[GGA-PBEsol] diffusion of Mo along the (112̄1)[11̄00] symmetric tilt GB in hcp Ru (remark: the same calculation in r2SCAN missed its lab check): segregation energy, E_seg, with respect to the most stable bulk site in Ru (negative for attraction) = -0.18 eV